Calculated properties

Crystal, Space group, Method, Principal component of the electric field gradient at the nitrogen site [×10²¹ V/m²], Electric field gradient asymmetry η at the nitrogen nucleus, Absolute value of eQV_zz/h at the nitrogen nucleus [MHz], Highest zero-field quadrupole resonance frequency of the N nuclei [MHz], Principal component of the electric field gradient at the sulfur site [×10²¹ V/m²], Electric field gradient asymmetry η at the sulfur nucleus
La₄NSe₂S, P2/m, r²SCAN+rVV10, 0.33, 0.92, 0.164, 0.161, -0.39, 0.15